Computed values

With DD-RSH-CAM, as a correction to r2SCAN+rVV10, we obtain for the (001) ordered ZnGe0.5Si0.5N2 surface in P2_1 an ionisation energy by DD-RSH-CAM of 7.41 eV and an electron affinity by DD-RSH-CAM of 2.57 eV.
Calculations on the (100) CdHg2SSe2 surface in Cmc2_1 with DD-RSH-CAM, as a correction to r2SCAN+rVV10 yield an ionisation energy by DD-RSH-CAM of 6.09 eV and an electron affinity by DD-RSH-CAM of 5.20 eV.
Calculations on the (001) Ca2GeO4 surface in Imma with DD-RSH-CAM, as a correction to r2SCAN+rVV10 (remark: about 1.3 eV less on a face of like energy) yield an ionisation energy by DD-RSH-CAM of 8.14 eV and an electron affinity by DD-RSH-CAM of 1.36 eV.
With DD-RSH-CAM, as a correction to r2SCAN+rVV10, we obtain for the (100) SSiTe surface in P2_1/c an ionisation energy by DD-RSH-CAM of 6.29 eV and an electron affinity by DD-RSH-CAM of 3.18 eV.
With DD-RSH-CAM, as a correction to r2SCAN, we obtain for the (100) surface of LaSi3N5 in P212121 (remark: about 0.6 eV more on a face of like energy) an ionisation energy by DD-RSH-CAM of 5.29 eV and an electron affinity by DD-RSH-CAM of -0.11 eV.
Calculations on the (10-10) surface plane of Bi2Mg4O9 (bismuth magnesium oxide) in P-3c1 with DD-RSH-CAM, as a correction to r2SCAN+rVV10 yield an ionisation energy by DD-RSH-CAM of 8.36 eV and an electron affinity by DD-RSH-CAM of 4.33 eV.
Calculations on the (001) surface plane of Ba2WO5 (barium tungsten oxide) in Pnma with DD-RSH-CAM, as a correction to r2SCAN+rVV10 yield an ionisation energy by DD-RSH-CAM of 5.49 eV and an electron affinity by DD-RSH-CAM of 0.02 eV.
Calculations on the (001) surface of Zr3GeO8 in I-42m with DD-RSH-CAM, as a correction to r2SCAN yield an ionisation energy by DD-RSH-CAM of 9.35 eV and an electron affinity by DD-RSH-CAM of 2.61 eV.
Calculations on the (001) surface plane of BaGa4O7 (barium gallium oxide) in C2/c with DD-RSH-CAM, as a correction to r2SCAN (remark: about 1.2 eV less on a face of like energy) yield an ionisation energy by DD-RSH-CAM of 8.55 eV and an electron affinity by DD-RSH-CAM of 2.22 eV.
With DD-RSH-CAM, as a correction to r2SCAN, we obtain for the (11-20) wurtzite CdSe surface (atoms: as cut) an ionisation energy by DD-RSH-CAM of 5.83 eV and an electron affinity by DD-RSH-CAM of 3.78 eV. Experimentally, CdSe (P63mc) has an electron affinity of 4.95 eV (approximate value). Experimentally, CdSe (wurtzite, P63mc) has an ionisation energy of 6.62 eV (photothreshold).
Calculations on the (010) perovskite CaHfO3 surface with DD-RSH-CAM, as a correction to r2SCAN yield an ionisation energy by DD-RSH-CAM of 7.14 eV and an electron affinity by DD-RSH-CAM of -0.46 eV.
Calculations on the (10-10) ordered Ga0.5Al0.5N surface in P3m1 (atoms: as cut) with DD-RSH-CAM, as a correction to r2SCAN+rVV10 (remark: from the mean of two faces 0.6 eV apart) yield an ionisation energy by DD-RSH-CAM of 6.53 eV and an electron affinity by DD-RSH-CAM of 1.61 eV.
Calculations on the (010) wurtz-stannite Ag2CdGeS4 surface with DD-RSH-CAM, as a correction to r2SCAN+rVV10 yield an ionisation energy by DD-RSH-CAM of 6.43 eV and an electron affinity by DD-RSH-CAM of 4.05 eV.